Compound & Case & Theory & Remark & Result \\
\hline
solid Fe(tmeda)(hfac)2 & molecular solid, C2/c, 2 f.u. per primitive cell & r2SCAN-D4//rev-vdW-DF2 & the same calculation in rev-vdW-DF2 missed its lab check on differences between like compounds & energy of sublimation in the static-lattice approximation 120.6 kJ mol⁻¹; enthalpy of sublimation at 298 K, estimated as the static sublimation energy minus 2RT 115.7 kJ mol⁻¹; change in D4 dispersion energy on sublimation (static, gas minus crystal) 71.6 kJ mol⁻¹ \\
solid Ga2(C4H10N2O2)(Me)4 (C4H10N2O2 has SMILES CN([O-])CCN(C)[O-]) & molecular crystal, space group Pbcn, 4 formula units per primitive cell & r2SCAN+rVV10//rev-vdW-DF2 & the same calculation in rev-vdW-DF2 missed its lab check on differences between like compounds & energy of sublimation in the static-lattice approximation 110.8 kJ mol⁻¹; enthalpy of sublimation at 298 K, estimated as the static sublimation energy minus 2RT 105.8 kJ mol⁻¹ \\
sublimation Zn2(S2CNEt2)2(Et)2(s) → Zn2(S2CNEt2)2(Et)2(g) & molecular solid, P21/c, 2 f.u. per primitive cell & r2SCAN-D4//rev-vdW-DF2 & the same calculation in rev-vdW-DF2 missed its lab check on differences between like compounds & energy of sublimation in the static-lattice approximation 153.5 kJ mol⁻¹; molar enthalpy of sublimation at T = 298 K 150.6 kJ mol⁻¹; change in D4 dispersion energy on sublimation (static, gas minus crystal) 92.1 kJ mol⁻¹ \\
solid Ga(hfac)3 & molecular crystal, space group P21/c, Z = 4 in the primitive cell, hypothetical structure based on the Cr analogue & r2SCAN-D4//rev-vdW-DF2 & the same calculation in rev-vdW-DF2 missed its lab check on differences between like compounds & energy of sublimation in the static-lattice approximation 127.5 kJ mol⁻¹; molar enthalpy of sublimation at T = 298 K 121.9 kJ mol⁻¹; change in D4 dispersion energy on sublimation (static, gas minus crystal) 78.4 kJ mol⁻¹ \\
solid Zr(C13H14)Br2 (C13H14 has SMILES CC(C)(c1ccc[cH-]1)c1ccc[cH-]1) & molecular solid, P21/m, 2 f.u. per primitive cell & rev-vdW-DF2 & this method missed its lab check on differences between like compounds; this functional's sublimation energies depend on the pseudopotentials & energy of sublimation in the static-lattice approximation 126.7 kJ mol⁻¹; molar enthalpy of sublimation at T = 298 K 122.6 kJ mol⁻¹; ΔE (crystal → unrelaxed gas-phase molecules) 129.0 kJ mol⁻¹; conformational energy change from the in-crystal to the relaxed gas-phase geometry -2.3 kJ mol⁻¹ \\
bulk solid Ga(C$_{5}$H$_{11}$N)Cl$_{3}$ (C$_{5}$H$_{11}$N structure in SMILES: C$_{1}$CCNCC$_{1}$) & molecular solid, P$\bar{1}$, 2 f.u. per primitive cell & rev-vdW-DF2 & this method missed its lab check on differences between like compounds; this functional's sublimation energies depend on the pseudopotentials & energy of sublimation in the static-lattice approximation 116.0 kJ mol⁻¹; molar enthalpy of sublimation at T = 298 K 111.6 kJ mol⁻¹; ΔE (crystal → unrelaxed gas-phase molecules) 123.1 kJ mol⁻¹; conformational energy change from the in-crystal to the relaxed gas-phase geometry -7.2 kJ mol⁻¹ \\
solid Ru(C5Me5)(C11H11) (C11H11 has SMILES Cc1ccc(C)[c-]2cccc12) & molecular solid, P21/c, 4 f.u. per primitive cell & PBE0-D4//rev-vdW-DF2 & the same calculation in rev-vdW-DF2 missed its lab check on differences between like compounds & energy of sublimation in the static-lattice approximation 103.4 kJ mol⁻¹; enthalpy of sublimation at 298 K, estimated as the static sublimation energy minus 2RT 98.4 kJ mol⁻¹; change in D4 dispersion energy on sublimation (static, gas minus crystal) 123.0 kJ mol⁻¹ \\
the sublimation Al3(OMe)3Cl6(s) → Al3(OMe)3Cl6(g) & molecular crystal, space group P21/c, 4 formula units per primitive cell & PBE0-D4//rev-vdW-DF2 & the same calculation in rev-vdW-DF2 missed its lab check on differences between like compounds & energy of sublimation in the static-lattice approximation 117.3 kJ mol⁻¹; molar enthalpy of sublimation at T = 298 K 111.5 kJ mol⁻¹; change in D4 dispersion energy on sublimation (static, gas minus crystal) 107.8 kJ mol⁻¹ \\